B2 ZrCu, (111)-plane biaxial strain: +3% by SevenNet-0 (machine-learned potential) -> energy relative to the unstrained structure 15.66 meV per atom, average in-plane stress (tensile positive) 4.892 GPa
PbSi₉ (#82), +5.4% [110]/[001] shear strain by PET-OMAD-S (machine-learned potential) -> energy relative to the unstrained structure 10.63 meV per atom, shear component of the stress tensor 2.924 GPa
GaInO₃ (#161), +0.8% uniaxial strain parallel to [112̄0] by SevenNet-l3i5 (machine-learned potential) -> energy relative to the unstrained structure 0.460 meV per atom, uniaxial stress σ (positive in tension) 1.613 GPa
MoW₂O₉ (#65), (001)-plane biaxial strain: +1.2% by PET-OMat-S (machine-learned potential) -> energy relative to the unstrained structure 5.812 meV per atom, average in-plane stress (tensile positive) 4.897 GPa
4H-SiC (#186), (0001)-plane biaxial strain: +0.75% by LDA -> energy relative to the unstrained structure 1.753 meV per atom, average in-plane stress (tensile positive) 4.528 GPa
CdPb₃Se₄ (#12), (100)-plane biaxial strain: +1.5% by PBEsol -> energy relative to the unstrained structure 2.488 meV per atom, average in-plane stress (tensile positive) 1.024 GPa
HfS3, sheet, +1.6% biaxial strain in its plane by PBEsol -> energy relative to the unstrained structure 4.457 meV per atom, average in-plane stress σ2D (+ tensile, − compressive) 2.051 N/m
ordered In₀.₅Ga₀.₅P (#156), -1% uniaxial strain parallel to [0001] by PBEsol -> energy relative to the unstrained structure 1.124 meV per atom, uniaxial stress σ (positive in tension) -1.440 GPa
ZnS (P63mc), +0.75% uniaxial strain along [0001] by Stillinger-Weber (force field) -> energy relative to the unstrained structure 0.216 meV per atom, uniaxial stress σ (positive in tension) 0.469 GPa
In2SeS, sheet, +1% uniaxial strain in its plane, at right angles to a shortest lattice vector by MACE-MPA-0 (machine-learned potential) -> energy relative to the unstrained structure 0.568 meV per atom, uniaxial stress (tension positive) 0.517 N/m
NbZr₂HfO₈ (#115), +1% uniaxial strain parallel to [100] by PBEsol -> energy relative to the unstrained structure 0.823 meV per atom, uniaxial stress σ (positive in tension) 2.620 GPa
Al₃PAs₂ (#156), -2% uniaxial strain parallel to [112̄0] by MACE-MPA-0 (machine-learned potential) -> energy relative to the unstrained structure 2.906 meV per atom, uniaxial stress σ (positive in tension) -2.061 GPa
ordered W₀.₅Mo₀.₅SeTe (#156), (0001) biaxial strain, ε∥ = +2%, ε⊥ = 0 by rev-vdW-DF2 (remark: doubtful) -> energy relative to the unstrained structure 10.06 meV per atom
Ni₉Pt₂Fe (#123), (110) biaxial strain, ε∥ = +3%, ε⊥ = 0 by CHGNet 0.3.0 (machine-learned potential) -> energy relative to the unstrained structure 22.92 meV per atom, average in-plane stress (tensile positive) 9.820 GPa
ordered PtNiGe₀.₅Si₁.₅ (#6), (100)-plane biaxial strain: -1.6% by PET-OMat-S (machine-learned potential) -> energy relative to the unstrained structure 3.695 meV per atom, average in-plane stress (tensile positive) -2.704 GPa
ordered Rb₀.₅Li₀.₅TaO₃ (#38), (001)-plane biaxial strain: -1% by PBE -> energy relative to the unstrained structure 2.960 meV per atom, average in-plane stress (tensile positive) -3.426 GPa
ordered Si₀.₅Ge₀.₅ (#166), (0001)-plane biaxial strain: -1% by Tersoff (force field) -> energy relative to the unstrained structure 2.703 meV per atom, average in-plane stress (tensile positive) -2.062 GPa
ordered Sn₀.₄Ge₀.₂Si₀.₄ (#44), uniaxially strained by +2.4% along [100], zero transverse strain by GFN1-xTB (tight binding) -> energy relative to the unstrained structure 4.812 meV per atom, uniaxial stress σ (positive in tension) 2.357 GPa
MoS₂, atomically thin sheet, ε_biax = -1.2% in plane by REBO (force field) -> energy relative to the unstrained structure 5.316 meV per atom, average in-plane stress σ2D (+ tensile, − compressive) -2.506 N/m
BiSbSe3, sheet, -1.2% biaxial strain in its plane by r²SCAN -> energy relative to the unstrained structure 2.745 meV per atom, average in-plane stress σ2D (+ tensile, − compressive) -1.203 N/m
Ge₃Si₁₁ (#160), -1% uniaxial strain parallel to [0001] by PBEsol -> energy relative to the unstrained structure 1.152 meV per atom, uniaxial stress σ (positive in tension) -1.774 GPa
delafossite InCuO₂ (#166), (112̄0)-plane biaxial strain: +1.5% by PET-OMAD-S (machine-learned potential) -> energy relative to the unstrained structure 4.696 meV per atom, average in-plane stress (tensile positive) 3.664 GPa
ordered Hf₀.₅Zr₀.₅WP₂ (#25), (010) biaxial strain, ε∥ = -2.25%, ε⊥ = 0 by PBE -> energy relative to the unstrained structure 23.15 meV per atom, average in-plane stress (tensile positive) -10.50 GPa
MoNbTaP₃ (#38), uniaxially strained by +2% along [100], zero transverse strain by PET-MAD-S 1.6 (machine-learned potential) -> energy relative to the unstrained structure 7.140 meV per atom, uniaxial stress σ (positive in tension) 7.441 GPa